Relaxed structures from a DFT study of interstitial H at the As core of the 30° Shockley partial in AlAs (F-43m)

They can include metastable forms and reference structures, such as a clean host or a free molecule. Learned potentials proposed many of the starting structures, and made any amorphous part.

The defect in the dipole's cell (Al288As288H, charge +1), relaxed in r2SCAN:
577
Lattice="21.4726 -19.6914 0.9582 20.3661 19.6914 -0.876 0 0 16.0645" pbc="T T T"
As 12.513 9.41 -0.377
Al 14.848 10.222 -0.259
Al 28.772 10.267 -0.303
As 17.213 6.138 -0.206
As 24.186 6.14 -0.167
Al 19.536 6.952 -0.17
Al 26.49 6.97 -0.218
As 19.515 9.411 -0.187
As 26.469 9.422 -0.225
Al 21.836 10.23 -0.178
As 14.875 12.692 -0.24
Al 17.211 13.505 -0.162
Al 24.163 13.514 -0.168
As 21.944 2.859 -0.087
Al 17.273 3.679 -0.136
Al 24.246 3.686 -0.106
As 21.845 12.69 -0.145
As 17.273 15.969 -0.08
As 24.204 15.973 -0.094
Al 19.612 16.803 -0.051
Al 22.073 0.404 0.034
As 12.86 -0.424 0.131
Al 15.146 0.405 0.055
Al 26.906 -2.873 0.239
H 9.833 -0.519 0.206
Al 12.965 -2.882 0.281
As 29.34 -6.961 0.387
As 31.687 -3.61 0.387
Al 10.716 -6.176 0.505
Al 31.667 -6.109 0.48
As 8.402 -6.984 0.607
As 10.689 -3.737 0.553
Al 6.154 -2.884 0.733
Al 34.045 -2.86 0.805
As 6.298 -0.42 0.874
As 41.254 -0.422 1.046
Al 4.018 0.421 0.959
Al 38.963 0.418 1.099
As 34.244 -0.396 1.168
As 4.243 2.879 1.202
Al 6.597 3.688 1.272
As 6.653 6.152 1.364
Al 34.574 3.78 1.464
As 34.592 6.216 1.505
Al 9.002 6.924 1.547
Al 11.345 10.249 1.609
As 11.406 2.786 1.659
As 32.257 3.045 1.667
As 13.697 6.117 1.708
Al 29.948 7.023 1.663
As 29.941 9.461 1.681
Al 13.733 3.647 1.782
Al 27.699 3.706 1.846
As 20.708 6.136 1.846
As 27.659 6.157 1.782
Al 16.026 6.942 1.788
Al 23.02 6.956 1.84
As 16.018 9.408 1.761
As 22.995 9.411 1.827
Al 18.346 10.224 1.817
Al 25.308 10.234 1.792
As 18.364 12.688 1.848
As 25.308 12.687 1.826
As 18.46 2.861 1.891
As 25.413 2.861 1.907
Al 20.771 3.68 1.909
Al 20.69 13.51 1.87
As 20.742 15.971 1.95
Al 23.068 16.81 1.934
As 23.26 -0.422 2.048
As 30.122 -0.426 2.027
Al 18.618 0.408 2.038
Al 25.555 0.408 2.028
As 16.327 -0.419 2.067
Al 32.263 0.675 2.107
As 18.759 -16.815 2.192
Al 21.082 -15.984 2.158
As 21.145 -13.525 2.241
Al 21.141 -6.147 2.25
As 21.083 -3.691 2.18
Al 16.431 -2.874 2.2
Al 23.396 -2.877 2.189
Al 11.628 0.352 2.15
Al 16.541 -12.675 2.301
Al 23.472 -12.706 2.25
As 16.536 -10.227 2.328
As 23.493 -10.245 2.28
Al 18.851 -9.414 2.282
Al 25.821 -9.435 2.325
As 18.826 -6.96 2.265
As 25.814 -6.97 2.299
Al 14.183 -6.154 2.342
As 14.134 -3.704 2.284
As 28.103 -3.691 2.284
Al 30.429 -2.867 2.337
Al 28.141 -6.159 2.371
As 30.495 -10.284 2.465
Al 11.896 -9.435 2.452
As 11.884 -6.996 2.481
As 32.839 -6.957 2.516
Al 7.252 -6.179 2.637
Al 9.562 -2.873 2.621
Al 35.183 -6.176 2.718
As 7.268 -3.736 2.711
As 35.239 -3.706 2.797
Al 37.598 -2.897 2.894
As 2.842 -0.416 2.947
Al 7.493 0.409 2.911
Al 0.552 0.42 3.002
As 37.813 -0.436 3.092
As 9.651 -0.537 3.207
Al 35.544 0.41 3.156
As 7.769 2.857 3.28
As 35.681 2.873 3.427
Al 33.438 7.015 3.533
Al 10.154 3.574 3.594
As 10.172 6.068 3.584
As 12.51 9.406 3.639
Al 31.104 3.85 3.685
As 31.106 6.269 3.668
Al 12.501 6.923 3.69
Al 28.778 10.246 3.71
As 14.954 2.844 3.822
As 28.867 2.879 3.847
As 17.212 6.134 3.809
As 24.19 6.138 3.847
Al 19.534 6.95 3.846
Al 26.494 6.968 3.795
As 19.513 9.409 3.828
As 26.47 9.417 3.789
Al 14.843 10.222 3.758
Al 21.833 10.229 3.837
As 14.868 12.694 3.78
Al 24.159 13.513 3.845
As 21.948 2.858 3.927
Al 17.271 3.675 3.879
Al 24.247 3.684 3.908
As 21.842 12.688 3.869
Al 17.203 13.503 3.858
As 17.258 15.968 3.946
As 24.198 15.972 3.923
Al 22.099 0.404 4.046
Al 28.958 0.418 4.025
Al 19.594 16.803 3.969
As 19.804 -0.417 4.052
As 26.688 -0.428 4.07
Al 15.18 0.394 4.078
As 22.218 -16.811 4.161
Al 17.625 -15.978 4.217
Al 24.554 -15.985 4.173
As 17.612 -3.695 4.206
As 24.577 -3.698 4.219
Al 19.914 -2.872 4.179
As 12.909 -0.447 4.151
As 17.675 -13.52 4.293
As 24.626 -13.524 4.259
Al 19.994 -12.698 4.256
Al 26.963 -12.714 4.326
As 20.005 -10.24 4.287
As 26.993 -10.246 4.346
Al 15.379 -9.419 4.347
Al 22.327 -9.425 4.285
As 15.358 -6.971 4.335
As 22.309 -6.966 4.266
Al 24.632 -6.158 4.293
Al 17.665 -6.148 4.275
Al 12.986 -2.897 4.308
Al 26.895 -2.88 4.26
As 13.07 -10.243 4.434
As 29.34 -6.959 4.403
As 31.698 -3.615 4.401
Al 29.329 -9.441 4.451
Al 10.733 -6.219 4.522
Al 31.67 -6.114 4.495
As 8.409 -7.004 4.62
As 10.718 -3.789 4.56
Al 6.147 -2.879 4.739
Al 34.068 -2.885 4.801
As 6.265 -0.414 4.882
Al 3.991 0.426 4.98
As 41.211 -0.422 5.074
Al 38.925 0.419 5.138
Al 32.231 0.676 5.09
As 34.371 -0.437 5.156
As 4.235 2.882 5.221
Al 6.593 3.685 5.279
As 6.651 6.149 5.384
Al 34.586 3.775 5.455
As 34.595 6.211 5.521
As 32.278 3.023 5.65
Al 9 6.923 5.556
Al 11.344 10.249 5.623
As 11.389 2.762 5.667
As 13.69 6.102 5.72
Al 29.945 7.02 5.7
As 29.942 9.454 5.706
Al 13.728 3.628 5.792
Al 27.694 3.705 5.845
As 27.656 6.155 5.799
Al 16.021 6.933 5.801
As 16.014 9.4 5.775
As 22.991 9.406 5.841
Al 18.343 10.218 5.832
Al 25.304 10.222 5.806
As 25.296 12.672 5.839
As 18.468 2.862 5.903
As 25.409 2.86 5.924
Al 20.777 3.681 5.923
As 20.708 6.136 5.86
Al 23.021 6.952 5.854
As 18.361 12.681 5.862
Al 20.686 13.505 5.883
Al 23.05 16.807 5.942
As 30.238 -0.386 6.018
As 20.731 15.966 5.962
As 16.381 -0.428 6.072
As 23.25 -0.424 6.081
Al 11.618 0.325 6.112
Al 18.655 0.41 6.051
Al 25.54 0.407 6.067
As 18.746 -16.813 6.214
Al 21.07 -15.98 6.179
As 21.083 -3.692 6.202
Al 16.459 -2.881 6.214
Al 23.394 -2.878 6.209
As 21.14 -13.521 6.258
Al 16.542 -12.677 6.316
Al 23.467 -12.7 6.268
As 16.536 -10.228 6.348
As 23.492 -10.239 6.297
Al 18.851 -9.415 6.301
Al 25.821 -9.429 6.344
As 18.827 -6.962 6.287
As 25.818 -6.964 6.316
Al 21.141 -6.148 6.269
As 14.171 -3.729 6.292
As 28.117 -3.678 6.298
Al 30.444 -2.839 6.341
Al 14.201 -6.177 6.356
Al 28.147 -6.149 6.387
As 30.494 -10.285 6.481
Al 11.908 -9.478 6.465
As 11.914 -7.053 6.479
As 32.836 -6.956 6.535
Al 7.241 -6.211 6.643
Al 9.559 -3.035 6.607
Al 35.177 -6.17 6.74
As 7.237 -3.77 6.719
As 35.223 -3.694 6.831
Al 37.579 -2.885 6.918
Al 7.34 0.421 6.944
As 2.804 -0.418 6.952
Al 0.53 0.424 7.01
As 37.738 -0.418 7.132
As 9.526 -0.623 7.18
Al 35.458 0.466 7.225
As 7.771 2.845 7.296
As 35.66 2.909 7.456
Al 10.166 3.579 7.605
As 10.171 6.068 7.596
Al 33.438 7.003 7.557
Al 31.104 3.767 7.686
As 31.121 6.207 7.68
Al 12.503 6.924 7.7
As 12.51 9.406 7.653
Al 28.77 10.243 7.724
As 14.965 2.849 7.831
As 17.215 6.137 7.823
Al 26.489 6.961 7.813
As 19.512 9.408 7.844
As 26.466 9.41 7.805
Al 14.845 10.219 7.771
As 14.871 12.689 7.792
As 21.947 2.858 7.945
As 28.849 2.892 7.859
Al 17.281 3.679 7.889
Al 24.247 3.684 7.926
As 24.185 6.137 7.865
Al 19.536 6.95 7.86
Al 21.832 10.225 7.853
As 21.835 12.683 7.885
Al 17.206 13.502 7.871
Al 24.151 13.503 7.857
As 24.172 15.96 7.931
Al 15.219 0.402 8.049
Al 29.03 0.456 7.996
As 17.263 15.966 7.954
Al 19.598 16.802 7.984
As 12.967 -0.463 8.069
As 19.792 -0.418 8.088
As 26.747 -0.417 8.075
Al 22.086 0.404 8.075
As 22.213 -16.808 8.176
Al 17.617 -15.973 8.24
Al 24.549 -15.978 8.188
As 17.611 -3.696 8.235
As 24.585 -3.691 8.236
Al 19.914 -2.873 8.202
As 17.672 -13.516 8.313
As 24.623 -13.518 8.276
Al 19.992 -12.696 8.276
Al 26.962 -12.717 8.344
As 20.006 -10.238 8.306
Al 22.327 -9.423 8.304
As 22.312 -6.963 8.285
Al 24.635 -6.153 8.31
Al 17.664 -6.15 8.298
Al 13.018 -2.917 8.296
Al 26.905 -2.874 8.272
As 26.992 -10.248 8.364
Al 15.376 -9.424 8.37
As 15.356 -6.975 8.365
As 29.338 -6.959 8.419
As 31.686 -3.609 8.419
As 13.065 -10.25 8.469
Al 29.328 -9.442 8.466
Al 10.752 -6.306 8.503
Al 31.666 -6.108 8.512
As 10.783 -3.899 8.502
As 8.406 -7.012 8.63
Al 6.112 -2.901 8.74
Al 34.045 -2.859 8.838
As 6.14 -0.43 8.887
Al 3.902 0.442 8.991
As 41.228 -0.424 9.093
Al 38.945 0.419 9.139
As 34.247 -0.395 9.203
As 4.231 2.886 9.235
Al 6.601 3.673 9.299
As 6.652 6.139 9.402
Al 34.574 3.78 9.504
As 34.593 6.215 9.552
Al 9.001 6.92 9.573
Al 11.344 10.247 9.638
As 11.44 2.811 9.671
As 32.257 3.044 9.703
As 13.706 6.132 9.733
Al 29.948 7.018 9.697
As 29.942 9.456 9.714
As 9.583 -0.62 9.754
Al 13.763 3.668 9.802
As 27.659 6.155 9.815
Al 16.035 6.949 9.817
As 16.02 9.412 9.792
Al 18.348 10.226 9.849
Al 25.306 10.227 9.821
As 25.301 12.679 9.849
As 18.461 2.861 9.921
As 25.413 2.861 9.941
Al 20.773 3.679 9.94
Al 27.699 3.704 9.88
As 20.707 6.135 9.877
Al 23.02 6.953 9.872
As 22.993 9.408 9.858
As 18.363 12.688 9.88
Al 20.688 13.508 9.901
Al 11.784 0.387 10.011
As 20.734 15.969 9.982
Al 23.057 16.804 9.963
As 16.325 -0.419 10.104
As 23.261 -0.422 10.092
As 30.123 -0.425 10.061
Al 18.619 0.409 10.079
Al 25.556 0.408 10.066
Al 32.265 0.674 10.145
As 18.75 -16.814 10.227
Al 21.072 -15.98 10.195
As 21.085 -3.691 10.222
Al 16.445 -2.874 10.236
Al 23.397 -2.877 10.226
As 21.14 -13.521 10.276
Al 16.541 -12.676 10.339
Al 23.466 -12.702 10.287
As 23.491 -10.241 10.315
Al 18.852 -9.415 10.32
As 18.828 -6.961 10.307
As 25.813 -6.968 10.333
Al 21.143 -6.147 10.288
As 14.151 -3.712 10.322
As 28.103 -3.69 10.317
As 16.536 -10.227 10.37
Al 25.819 -9.432 10.36
Al 14.19 -6.165 10.377
Al 28.141 -6.158 10.404
Al 9.569 -3.011 10.418
Al 30.429 -2.867 10.371
As 30.494 -10.288 10.496
Al 11.901 -9.454 10.497
As 11.894 -7.018 10.526
As 32.838 -6.958 10.548
Al 7.246 -6.2 10.65
As 7.256 -3.753 10.704
Al 35.182 -6.177 10.751
As 35.238 -3.707 10.831
Al 7.499 0.403 10.765
Al 37.596 -2.897 10.931
As 2.807 -0.423 10.996
Al 0.527 0.423 11.05
As 37.811 -0.438 11.137
Al 35.543 0.408 11.195
As 7.823 2.817 11.295
As 35.68 2.871 11.465
Al 10.197 3.589 11.616
As 10.181 6.075 11.61
Al 33.435 7.027 11.579
Al 31.104 3.854 11.72
As 31.105 6.274 11.704
Al 12.512 6.932 11.719
As 12.513 9.412 11.67
Al 28.778 10.253 11.739
As 17.213 6.136 11.841
Al 26.494 6.971 11.828
As 26.47 9.422 11.82
Al 14.847 10.226 11.79
As 14.87 12.697 11.813
As 14.952 2.858 11.852
As 28.868 2.881 11.882
Al 17.276 3.677 11.909
Al 24.246 3.684 11.942
As 24.189 6.139 11.88
Al 19.536 6.951 11.878
As 19.515 9.411 11.86
Al 21.836 10.23 11.869
As 21.846 12.69 11.899
Al 17.207 13.505 11.892
Al 24.165 13.513 11.873
As 24.211 15.974 11.942
As 21.945 2.859 11.961
As 17.263 15.969 11.981
Al 19.601 16.802 12.007
As 12.814 -0.437 12.116
As 19.787 -0.416 12.099
As 26.69 -0.427 12.106
Al 15.121 0.407 12.076
Al 22.088 0.405 12.086
Al 28.96 0.42 12.06
As 22.215 -16.809 12.194
Al 24.553 -15.983 12.207
Al 19.909 -2.87 12.218
Al 17.623 -15.978 12.254
As 17.675 -13.521 12.33
As 24.624 -13.522 12.294
Al 19.993 -12.698 12.294
As 20.006 -10.24 12.324
Al 22.327 -9.425 12.321
As 22.311 -6.966 12.302
Al 24.633 -6.156 12.328
Al 17.661 -6.144 12.314
As 17.603 -3.689 12.252
As 24.579 -3.697 12.255
Al 12.969 -2.891 12.313
Al 26.896 -2.879 12.294
Al 26.963 -12.717 12.358
As 26.994 -10.248 12.378
Al 15.376 -9.411 12.388
As 15.351 -6.962 12.382
As 29.341 -6.961 12.435
As 31.698 -3.617 12.433
As 13.064 -10.227 12.493
Al 29.33 -9.443 12.482
Al 10.705 -6.165 12.513
Al 31.67 -6.115 12.527
As 10.668 -3.7 12.498
As 8.4 -6.992 12.646
Al 6.165 -2.892 12.751
Al 34.067 -2.887 12.835
As 6.37 -0.423 12.823
Al 4.058 0.417 12.962
As 41.218 -0.425 13.128
Al 32.23 0.677 13.124
As 34.368 -0.439 13.192
Al 38.93 0.418 13.182
As 4.262 2.872 13.239
Al 6.621 3.668 13.299
As 6.662 6.136 13.405
Al 34.586 3.777 13.49
As 34.596 6.213 13.558
Al 9.007 6.921 13.59
As 11.421 2.823 13.706
As 32.278 3.025 13.684
Al 29.946 7.035 13.733
As 29.938 9.474 13.741
Al 11.346 10.249 13.657
Al 13.753 3.669 13.83
As 13.703 6.132 13.755
As 27.658 6.164 13.832
Al 16.034 6.948 13.835
As 16.022 9.412 13.808
Al 25.305 10.227 13.839
As 18.457 2.861 13.939
Al 27.695 3.712 13.877
As 20.706 6.134 13.893
Al 23.019 6.953 13.887
As 22.992 9.408 13.874
Al 18.351 10.226 13.865
As 18.372 12.688 13.895
As 25.296 12.677 13.871
Al 20.698 13.511 13.917
As 25.41 2.863 13.957
Al 20.77 3.678 13.957
As 20.757 15.973 13.994
Al 23.085 16.811 13.976
As 16.292 -0.413 14.105
As 23.249 -0.423 14.113
As 30.239 -0.386 14.051
Al 11.729 0.414 14.137
Al 18.597 0.407 14.082
Al 25.539 0.41 14.099
As 18.75 -16.814 14.248
Al 21.075 -15.983 14.214
As 21.081 -3.691 14.237
Al 16.423 -2.868 14.245
Al 23.393 -2.877 14.243
As 21.142 -13.523 14.293
Al 23.469 -12.702 14.304
As 23.494 -10.241 14.331
Al 18.852 -9.414 14.335
As 18.826 -6.96 14.321
As 25.82 -6.964 14.348
Al 21.141 -6.147 14.303
As 14.121 -3.694 14.329
As 28.119 -3.679 14.33
Al 16.542 -12.674 14.351
As 16.536 -10.226 14.383
Al 25.823 -9.429 14.375
Al 28.148 -6.151 14.419
Al 14.175 -6.147 14.389
Al 30.445 -2.839 14.373
As 30.497 -10.287 14.512
Al 11.887 -9.406 14.502
As 11.862 -6.955 14.519
As 32.837 -6.956 14.568
Al 9.55 -3.022 14.597
Al 7.238 -6.202 14.678
As 7.236 -3.761 14.747
Al 35.179 -6.169 14.773
As 9.577 -0.58 14.773
As 35.226 -3.695 14.864
Al 7.384 0.445 14.924
Al 37.583 -2.886 14.952
As 2.893 -0.414 14.972
Al 0.592 0.417 15.038
As 37.739 -0.42 15.169
Al 35.459 0.465 15.259
As 7.785 2.859 15.331
As 35.664 2.907 15.486
As 10.174 6.076 15.633
Al 33.433 7.021 15.582
Al 10.177 3.589 15.659
Al 31.104 3.773 15.718
As 31.12 6.214 15.711
Al 12.506 6.929 15.741
As 14.953 2.856 15.873
As 28.849 2.895 15.891
Al 29.031 0.458 16.027
As 19.773 -0.417 16.103
As 26.748 -0.417 16.105
As 22.232 -16.813 16.203
Al 24.569 -15.991 16.215
Al 19.9 -2.871 16.229
Al 17.621 -15.975 16.272
As 17.675 -13.518 16.344
As 24.632 -13.528 16.304
Al 19.994 -12.697 16.308
As 20.009 -10.24 16.337
Al 22.329 -9.424 16.336
As 22.315 -6.964 16.315
Al 24.636 -6.153 16.341
Al 17.653 -6.144 16.324
As 17.592 -3.689 16.258
As 24.587 -3.692 16.267
Al 26.969 -12.721 16.367
As 26.995 -10.251 16.391
Al 15.37 -9.412 16.397
As 15.342 -6.962 16.388
As 13.055 -10.225 16.487
Al 29.33 -9.443 16.498
